When titanium oxyfluoride (space group P4/mmm) (at 3 GPa) is calculated with DFT (PBE) (remark: doubtful), the mean electron mass is 1.44 m_e.
When Zn$_{2}$InGa$_{3}$O$_{8}$ (space group R$\bar{3}$m) (in the Zn$_{2}$InAl$_{3}$O$_{8}$ lattice) is calculated with r2SCAN meta-GGA, the mean electron mass is 0.27 m_e.
When ordered W$_{0.75}$Mo$_{0.25}$Se$_{2}$ (space group Imm2) (+1% (001) biaxial strain) is calculated with GFN1-xTB (tight binding) (remark: doubtful), the mean electron mass is 0.82 m_e.
We ran DFT (PBE) on ordered Hf$_{0.25}$Ti$_{0.75}$O$_{2}$ (space group Cmmm) (+4.5% (010) biaxial strain) (remark: doubtful) and found that its mean electron mass is 1.20 m_e.
When ordered Al0.5In0.5GaO3 (space group R3, No. 146) is calculated with DFT (PBE), the mean electron mass is 0.24 m_e.
We ran PW91 on Hf$_{2}$ZrTiO$_{8}$ (space group P$\bar{4}$2m) (+2.4% (001) biaxial strain) (remark: doubtful) and found that its mean electron mass is 2.65 m_e.
We ran DFT (PBEsol) on SnGe3O8 (space group P2) (-2% uniaxial strain along [001]) and found that its mean electron mass is 0.21 m_e.
When NaInTe2 (space group I4/mcm) (at 2 GPa) is calculated with PBEsol+D3(BJ), the mean electron mass is 0.21 m_e.
When Al$_{2}$PBr (space group R3m) is calculated with PBE+D3(BJ), the mean electron mass is 0.42 m_e.
We ran r2SCAN meta-GGA on Zn$_{2}$Ge$_{2}$AsP$_{3}$ (space group C2) (at 4.5 GPa) and found that its mean electron mass is 0.36 m_e.
When Ga2AlAs3 (space group Cm) is calculated with DFT (PBE), the mean electron mass is 0.04 m_e.
We ran DFT (PBE) on BaCaTi2O6 (space group P4/mmm) (+4.5% biaxial strain in the (110) plane, other dimensions held) and found that its mean electron mass is 0.64 m_e.
We ran DFT (PBEsol) on Sb$_{2}$Ti$_{2}$O$_{7}$ (space group Fd$\bar{3}$m) and found that its mean electron mass is 0.68 m_e.
We ran PBEsol+D3 on Mg$_{2}$AsI (space group R3m) and found that its mean electron mass is 0.15 m_e.
When InGaSnO$_{5}$ (space group P2/m) is calculated with DFT (PBE), the mean electron mass is 0.21 m_e.
When SrCaTiSnO6 (space group I-4) is calculated with revPBE, the mean electron mass is 0.64 m_e.
We ran DFT (PBEsol) on BaSnN$_{2}$C$_{2}$S$_{2}$Cl$_{2}$ (space group Pm) (-1.6% (001) biaxial strain) and found that its mean electron mass is 0.86 m_e.
We ran DFT (PBEsol) on lanthanum zirconate pyrochlore (uniaxially strained by +0.5% along [111]) and found that its mean electron mass is 0.97 m_e.
When ZnAl$_{2}$SiO$_{6}$ (space group P$\bar{3}$m1) (at 3 GPa) is calculated with DFT-LDA, the mean electron mass is 0.44 m_e.
We ran GLLB-SC on PbHgSeTe (space group P3m1) and found that its mean electron mass is 0.20 m_e.
When MgVAsO$_{6}$ (space group Cm) is calculated with DFT (PBEsol), the mean electron mass is 2.89 m_e.
We ran DFT (PBE) on cubic perovskite rubidium lead trichloride (space group Pm$\bar{3}$m) (at 0.5 GPa) and found that its mean electron mass is 0.27 m_e.
When InGa$_{2}$Al$_{2}$P$_{5}$ (space group Imm2) (-2.4% (010) biaxial strain) is calculated with DFT-LDA, the mean electron mass is 0.36 m_e.
When Cs2ScTlCl6 (space group Fm-3m) (+1.6% biaxial strain in the (001) plane) is calculated with DFT-LDA, the mean electron mass is 1.28 m_e.